We ran WC on insizwaite (platinum dibismuthide) (remark: doubtful: it includes the strain energy of another functional's geometry) and found that its energy relative to the P31m structure is -21.69 meV/atom.